Computed values

Formula, System, Method, Remark, Fermi level position above the ZnO VBM where the stable charge state changes between +2 and +1 [eV], Fermi level position above the ZnO VBM where the stable charge state changes between +1 and 0 [eV]
an O vacancy near the interface of amorphous Al2O3 on ZnO(11-20), "2.4 Å into the ZnO from interface 2, at a site bonded to 4 Zn", r2SCAN meta-GGA, one site in one model; a metastable level in HSE06; not converged with the cell's size; the same calculation in HSE06 missed its lab check, 1.19, 0.80